Simulation summary

At the hybrid DFT (HSE06) level, K on Ga's site in wurtzite GaN (P63mc) (charge -1, spin 1/2, about Cs symmetry) shows a summed spin population Σρ(Ga) of -0.02 electrons, a summed spin population Σρ(K) of 0.04 electrons and a summed spin population Σρ(N) of 0.98 electrons. According to DD-PBE0 on HSE06 geometries, O on P's site next to a vacancy of Ga in zinc-blende GaP (F-43m) (charge 0, spin 1, about C3v symmetry) has a summed spin population Σρ(Ga) of 0.19 electrons, a summed spin population Σρ(O) of 0.00 electrons and a summed spin population Σρ(P) of 1.80 electrons.